Calculated properties

rev-vdW-DF2 predicts that N2O adsorbed on the (0001) surface of ruthenium precovered with 1.3 dmbd per nm² (1.59 nm² cell, dmbd: 2,3-dimethylbutadiene) (remark: this method missed its lab check on clean surfaces) has a ΔE_ads (negative for stable adsorption) of -1.37 eV.